DFT results

Formula & Symmetry & System & Method & Remark & Result \\
\hline
MgO & - & H interstitial complexed with a H interstitial, charge 0, atom: Mg with 2 H at 1.84 to 1.98 Å and 5 O at 2.00 to 2.19 Å, 1.8 Å from the defect & PBEsol ΔSCF on r2SCAN geometries & such values missed their lab check, which had only other elements; the frozen core may make Mg's shifts 10 to 20% too large & Mg 2p binding energy shift with respect to the pristine bulk 0.32 eV \\
quartz (SiO$_2$) & P3$_2$21 & substitutional C impurity at the Si site complexed with a substitutional Mg impurity at the Si site, charge -2, atom: Mg with 4 O at 1.89 to 1.93 Å, part of the defect & r2SCAN ΔSCF & such values missed their lab check, which had only other elements; the frozen core may make Mg's shifts 10 to 20% too large & Mg 2p core-level shift with respect to Mg_Si in the -2 charge state 0.51 eV; Mg 2p initial-state CLS vs. Mg_Si (q = -2) 0.47 eV; final-state relaxation contribution to the Mg 2p BE shift (reference: Mg on the Si sublattice at charge -2) 0.04 eV \\